When LaNiCuSi2 in P4/nmm is calculated with DFT (PBEsol), the average volume per atom is 16.1 A^3/atom.